{"compound": "hydroxylated α-cristobalite SiO2(101) with 4.9 single silanols per nm²", "system": "reaction O-Co(C5H5)* + MeOH → O-Co(OMe)* + CpH (co-reactant's ligand exchange; following O-H* + CoCp2 → O-Co(C5H5)* + CpH; the grafted Co is bonded to one O and one OH of the surface), periodic surface cell, 1.63 nm²", "method": "rev-vdW-DF2//r²SCAN+rVV10", "remark": "not checked against measurements; its electronic state is in doubt; the reference surface isn't in its lowest form; the reference surface relaxed to a lower form", "adsorption energy before reaction (negative if bound) [eV]": -1.44}
{"compound": "InGaZnO4", "space_group": "P2/m", "system": "W on In's site next to Zn on Ga's site, Ga and Zn ordered in rows, charge +1, spin 1/2, on the In site with 6 O at a mean 2.19 Å, about C1 symmetry, nucleus: Ga with 5 O at 1.84 to 2.12 Å, 3.63 Å from the atom with the most spin", "method": "r²SCAN on HSE06 geometries", "quadrupole coupling eQVzz/h of ⁶⁹Ga [MHz]": 27.5, "net spin on the atom (in its Voronoi cell) [electrons]": 0.004}
{"compound": "wurtzite AlN", "system": "Ca_Al-v_N, charge +1, spin 1/2, about Cs symmetry, nucleus: Al with 4 N at 1.87 to 1.93 Å, 2.97 Å from the atom with the most spin, mean of 2 alike", "method": "PBEsol on HSE06 geometries", "remark": "the sign means little, as η is near 1", "quadrupole coupling eQVzz/h of ²⁷Al [MHz]": 3.41}
{"compound": "gaseous VCl3(OtBu)", "system": "name: (tert-butoxo)trichlorovanadium", "method": "binary-encounter-Bethe (BEB) theory on Hartree-Fock orbitals with an ωB97M-V threshold", "remark": "not checked against measurements; its ionization threshold is unsure", "total electron-impact ionization cross section at 10 eV [Å²]": 0.0756, "total electron-impact ionization cross section at 12 eV [Å²]": 0.222, "total electron-impact ionization cross section at 15 eV [Å²]": 1.72, "total electron-impact ionization cross section at 20 eV [Å²]": 6.79, "total electron-impact ionization cross section at 30 eV [Å²]": 14.3, "total electron-impact ionization cross section at 50 eV [Å²]": 21.0}
{"compound": "orthorhombic HfO2", "space_group": "Pca21", "system": "Sr_Hf-Y_Hf, charge 0, spin 1/2, about C1 symmetry, nucleus: Sr with 8 O at 2.33 to 2.86 Å, part of the defect, 2.47 Å from the atom with the most spin", "method": "DD-PBE0 on HSE06 geometries", "remark": "a lower, rearranged state exists; the electron may be partly the host's own; the isotropic part lacks core polarization", "isotropic ⁸⁷Sr hyperfine coupling a [MHz]": 0.77, "axial ⁸⁷Sr hyperfine coupling b (A∥ = a + 2b) [MHz]": -0.61}
{"compound": "polar orthorhombic (Pca21) ZrO2 with Tb on 6.25% of the cation sites and compensating vacancies on 1.56% of the O sites", "system": "stress-free, one SQS (Zr30Tb2O63), homogeneous switching, polar layers become spacers and spacers become polar", "method": "r²SCAN+rVV10", "mean travel of the anions relative to the cations [Å]": 0.526, "effective charge of an anion over its travel [e]": -1.98}
{"compound": "wurtzite GaN", "system": "Ca_Ga-Cd_Ga, charge +1, spin 3/2, about C1 symmetry, nucleus: Ga with 4 N at 1.92 to 1.96 Å, 1.96 Å from the atom with the most spin, the higher in isotropic coupling's size of 2 such", "method": "r²SCAN on HSE06 geometries", "remark": "a state with opposed spins is lower; the ground state is unsure", "quadrupole coupling eQVzz/h of ⁶⁹Ga [MHz]": 18.0, "net spin on the atom (in its Voronoi cell) [electrons]": -0.008}
{"compound": "reaction Ta(HN(CH3)2)(N(CH3)2)4(NH2)* → Ta(N(CH3)2)4(NH2)* + HN(CH3)2* on N-terminated ε-TaN(10-11)", "method": "r²SCAN+rVV10//rev-vdW-DF2", "remark": "this method puts whole depositions too far uphill", "reaction energy (each species adsorbed separately) [eV]": -3.02}
{"compound": "the gas-phase ligand exchange InF3 + GeH4 → InHF2 + GeH3F", "method": "ωB97M-V//ωB97X-D3(BJ)", "Eckart tunneling factor at the highest transition state (100 °C)": 1.1, "Eckart tunneling factor at the highest transition state (200 °C)": 1, "Eckart tunneling factor at the highest transition state (300 °C)": 1, "Eckart tunneling factor at the highest transition state (400 °C)": 1}
{"compound": "zinc-blende GaP", "space_group": "F-43m", "system": "Sb on Ga's site, charge -1, spin 1/2, about C3v symmetry, nucleus: P with 3 Ga at 2.32 to 2.35 Å and 1 Sb at 2.59 Å, 2.59 Å from the atom with the most spin, mean of 3 alike", "method": "DD-PBE0 on HSE06 geometries", "net spin on the atom (in its Voronoi cell) [electrons]": 0.056}
{"compound": "reaction Al(CH3CH(CH2)CH3)2(iPr-amd)* → Al(CH3CH(CH2)CH3)2* + iPr-amd* on Al-terminated NiAl(100)", "system": "iPr-amd: N,N'-diisopropylacetamidinate", "method": "harmonic transition-state theory on optB88-vdW//rev-vdW-DF2", "remark": "the same calculation in rev-vdW-DF2 missed its lab check on barriers", "log10 of the forward rate constant in s⁻¹ (200 °C)": 12.1, "log10 of the forward rate constant in s⁻¹ (300 °C)": 12.4, "log10 of the forward rate constant in s⁻¹ (400 °C)": 12.6, "log10 of the backward rate constant in s⁻¹ (300 °C, per site at unit coverages)": 1.9, "log10 of the reaction probability per collision from the gas (300 °C)": 0.0}
{"compound": "cubic Mg3CdTe4", "space_group": "P-43m", "system": "Sb_Te, ordered alloy", "method": "G₀W₀@r²SCAN + r²SCAN+rVV10 relaxation energies", "remark": "spin-orbit coupling matters here, and is left out; the host's gap may be too narrow; not converged with the cell's size; not checked against measurements", "transition level above valence band (0/-1) [eV]": 1.25}
{"compound": "α-Al2O3", "space_group": "R-3c", "system": "Si on Al's site next to Zn on Al's site, charge -1, spin 1/2, about C1 symmetry", "method": "HSE06", "remark": "this charge is never the stable one", "net spin on all the Al atoms [electrons]": 0.03, "net spin on all the O atoms [electrons]": 0.46, "net spin on all the Si atoms [electrons]": 0.51, "net spin on all the Zn atoms [electrons]": 0.00}
{"compound": "transfer of one nitrogen atom from adsorbed MoN(CO)3 to the Mo/N-terminated β-Mo2N(001) surface to leave adsorbed Mo(CO)3", "method": "harmonic transition-state theory on RPBE//rev-vdW-DF2", "remark": "a ligand is bound by another atom than usual", "log10 of the backward rate constant in s⁻¹ (300 °C, per site at unit coverages)": 10.5}
{"compound": "bare RuAl(110)", "system": "surface Ru atom (bonded to 6 Al and 4 Ru, and to 2 C and Co of the adsorbate; 0.2 Å above the adsorbate-free surface's top heavy atom; one of 2 alike) beside intact adsorbed CoCp2, coverage 1.00 per nm²", "method": "r²SCAN on r²SCAN+rVV10 geometries", "remark": "partly dissociated, with a bond stretched by over 18%; may be in another magnetic state; at best metastable, as a reacted form is lower", "Bader charge of Ru (ground state) [e]": -1.21, "Bader charge of Ru (with the core hole, counting its charge) [e]": -1.14}
{"compound": "the reaction TiCl4* + H* → TiCl3* + HCl* on Al-terminated γ-TiAl(110) precovered with 8.8 H per nm²", "system": "1.37 nm² cell", "method": "harmonic transition-state theory on RPBE//rev-vdW-DF2", "remark": "the barrier may be too high, as the path starts above the reactants' lowest state; the layer rearranges into a higher form than its reference, and a lower one may exist; only an estimate, as no saddle converged; may be too fast, as any rise to the separated fragments isn't counted", "log10 of the forward rate constant in s⁻¹ (200 °C, per site at unit coverages)": -12.5, "log10 of the forward rate constant in s⁻¹ (300 °C, per site at unit coverages)": -7.8, "log10 of the forward rate constant in s⁻¹ (400 °C, per site at unit coverages)": -4.5}
{"compound": "NiCp2 adsorbed on Al-terminated Ni2Al3(10-11)", "method": "detailed balance with unit sticking on optB88-vdW//rev-vdW-DF2", "remark": "the same calculation in rev-vdW-DF2 missed its lab check on binding energies", "log10 of the desorption rate constant in s⁻¹ (200 °C)": -2.1, "log10 of the desorption rate constant in s⁻¹ (300 °C)": 1.4, "log10 of the desorption rate constant in s⁻¹ (400 °C)": 3.9}
{"compound": "amorphous phase of GeSe", "system": "reaction Ge-Ge + CH3OH → Ge-OCH3 + H-Ge of one molecule with one Ge-Ge bond, at one 2.55 Å bond picked for a low transition state, with the attacked Ge bonded to 1 Se and 3 Ge, and the leaving Ge to 3 Se and 1 Ge at angles of 110°, 110° and 127° to the bond, before the molecule comes", "method": "r²SCAN+rVV10", "remark": "a learned potential made the glass", "Bader charge of the attacked Ge [e]": 0.31, "Bader charge of the leaving Ge [e]": 0.69}
{"compound": "amorphous InGaO_x (In/Ga = 1/5)", "system": "O atom (bonded to 3 Ga; 2.50 Å from the defect) at interstitial H (charge -1; as H on metal; nearest metals Ga at 1.6 Å, Ga at 2.3 Å, Ga at 2.4 Å, Ga at 2.9 Å and In at 3.2 Å)", "method": "HSE06 on r²SCAN geometries", "remark": "such values missed their lab check; a learned potential made the glass; usually not the lowest form at this charge", "quadrupole coupling C_Q of ¹⁷O [MHz]": 6.39}
{"compound": "a-InGaZnO (In:Ga:Zn = 1:4:1)", "system": "Ga atom (bonded to 4 O; 2.90 Å from the defect) at an O vacancy holding one H (charge -1; as H on metal; the missing O was bonded to 2 Ga and 1 Zn; nearest metals Zn at 1.6 Å, Ga at 1.7 Å, Ga at 1.9 Å, Ga at 3.2 Å and Ga at 3.2 Å)", "method": "LAK on r²SCAN geometries", "remark": "such values missed their lab check; a learned potential made the glass; metals trap two of the electrons, and in HSE06 such forms are almost never as stable as charge +1", "quadrupole coupling C_Q of ⁷¹Ga [MHz]": -22.5}
{"compound": "zinc-blende InSb", "space_group": "F-43m", "system": "Sc on In's site", "method": "DD-RSH-CAM", "remark": "this method missed its lab check", "only stable charge [e]": 0.00}
{"compound": "a bilayer of α-In2Se3-type In2Te3 (fourfold side down) sliding from AbBcA BcCaB to AbBcA CaAbC stacking", "system": "sites lettered from the bottom, anions in capitals", "method": "rev-vdW-DF2", "remark": "not checked against measurements; a layer's own planes slip at some shifts, so it may keep its form only by symmetry", "lattice constant (fixed at the lone layer's) [Å]": 4.347}
{"compound": "interstitial O near the interface of amorphous Al2O3 on amorphous In3GaZn2O8", "system": "2.8 Å into the amorphous In3GaZn2O8 from interface 1, bonded to 1 In + 1 O + 1 Zn at charge +2, bonded to 1 Al + 2 In + 1 Zn at charge -2", "method": "r²SCAN", "remark": "one site in one model; the glass itself may hold the carrier; not converged with the cell's size; the same calculation in HSE06 missed its lab check", "transition level above valence band of amorphous In3GaZn2O8 (+1/0) [eV]": 0.43}
{"compound": "gaseous ZnCl(hmds)", "system": "name: (bis(trimethylsilyl)amido)chlorozinc", "method": "G0W0@ωB97X-D3(BJ)//ωB97X-D3(BJ)", "remark": "not checked against measurements", "binding energy of occupied level 2 (counted from the highest, with levels of like energy grouped) [eV]": 10.4, "binding energy of occupied level 3 (counted from the highest, with levels of like energy grouped) [eV]": 10.9, "binding energy of occupied level 4 (counted from the highest, with levels of like energy grouped) [eV]": 11.4, "binding energy of occupied level 5 (counted from the highest, with levels of like energy grouped) [eV]": 11.7, "binding energy of occupied level 6 (counted from the highest, with levels of like energy grouped) [eV]": 11.9, "binding energy of occupied level 7 (counted from the highest, with levels of like energy grouped) [eV]": 12.3}